First-principles data

Ba₂Ag₂ZrSe₄S (space group Cm, #8) by r2SCAN meta-GGA → directionally averaged hole effective mass (harmonic mean) 0.410 m_e
KNaPH (space group P3m1), -1.5% uniaxial strain along [11-20] by HSE06 hybrid DFT → electron effective mass 0.29 m_e
ScCuOS (space group R3̄m, #166) by r2SCAN meta-GGA → computed band-gap energy 1.41 eV
lead tin sulfide Pb₄Sn₃S₇ (space group Imm2, #44) by DFT (PBEsol) → ΔH_f -0.52 eV atom⁻¹
zirconium tungsten niobium carbide Zr₂WNb₂C₅ (space group R3̄m, #166) by HSE06 hybrid DFT → ΔH_f -0.67 eV atom⁻¹
lead mercury zinc telluride PbHgZnTe₃ (space group I4mm, #107), at a pressure of 2 GPa by DFT (PBEsol) → cell volume per atom 26.9 A^3/atom
cesium titanium sulfide CsTiS₂ (space group R3m, #160) by r2SCAN meta-GGA → ΔH_f -1.52 eV atom⁻¹
lanthanum platinum palladium boride La₂Pt₂Pd₄B (space group I4/mmm, #139), -2% equibiaxial strain in (001) by DFT (PBEsol) → N(E) within ~0.2 eV of E_F 0.371 states/eV per atom, energy difference ΔE with respect to the unstrained lattice 8.757 meV per atom, mean biaxial stress (tension positive) -4.539 GPa
scandium copper hafnium nitride ScCuHf₂N₄ (space group Cmcm, #63) by PET-OMat-S (machine-learned potential) → shear modulus (VRH average) 81.20 GPa, VRH-averaged elastic modulus E 212.6 GPa, Poisson's ratio (Voigt–Reuss–Hill average) 0.309, speed of sound (longitudinal, polycrystalline) 5.621 km s⁻¹, shear sound speed (polycrystalline) 2.954 km s⁻¹, θ_D from elastic constants 434.1 K
CoNi₃Al₄ intermetallic (space group Pmmm, #47), +2% equibiaxial strain in (100) by AM05 → N(E) within ~0.2 eV of E_F 0.472 states/eV per atom
KB₂BiO₆ (space group R3̄, #148) by DFT (PBEsol) → ε(0) 8.7
cadmium zinc oxide CdZn₂O₃ (space group P3m1, #156), +1.5% equibiaxial strain in (101̄0) by HSE06 hybrid DFT → computed band-gap energy 1.08 eV
TlOBr (space group Pmmn) by r²SCAN+D3(BJ) → cell volume per atom 23.1 A^3/atom
HfCr₄Al₃ intermetallic (space group P4/mmm, #123) by MACE-MPA-0 (machine-learned potential) → bulk modulus B_0 104 GPa
Nb₅Pb intermetallic (space group Cmmm, #65) by r2SCAN meta-GGA → largest Pb–ligand distance in the first coordination shell 3.498 Å
InGaBi2 (space group Pmm2) by DFT (PBEsol) → calculated density 7.236 g/cm3, mean nearest-neighbor separation 2.792 Å
Mg2Nb2O7 (space group C2/m) by HSE06+BSE → binding energy of the lowest zero-momentum exciton 1.408 eV, lowest bright exciton energy 4.051 eV, refractive index at λ = 589 nm from the Bethe–Salpeter equation 1.961
C10H6As4O4 (space group Fmmm) by rVV10 → cell volume per atom 14.9 A^3/atom
LaCrCl₂F₄ (space group I4/mmm, #139), spins antiparallel between neighbouring (110) planes by PBEsol+U (remark: doubtful: it includes the strain energy of another functional's geometry) → ΔE vs. ferromagnetic start -0.19 meV per Cr atom
MgMnRh2 (space group Fm-3m), on the lattice of MgTaRh2 by r2SCAN meta-GGA → total magnetic moment per atom 1.08 μ_B/atom
AlCo₅Ni₄ intermetallic (space group P3m1, #156) by r2SCAN meta-GGA → ΔH_f -0.03 eV atom⁻¹
CGe₂Si₅ (space group Pmm2, #25) by r2SCAN meta-GGA → N(E) within ~0.2 eV of E_F 0.031 states/eV per atom
CIN (space group P4/nmm, #129) by r²SCAN+D3(BJ) → directionally averaged hole effective mass (harmonic mean) 1.614 m_e
magnesium cobalt gallium carbide MgCo₆GaC₂ (space group Fm3̄m, #225), under uniaxial strain of -1.5% in the [111] direction by DFT (PBEsol) → cell volume per atom 10.1 A^3/atom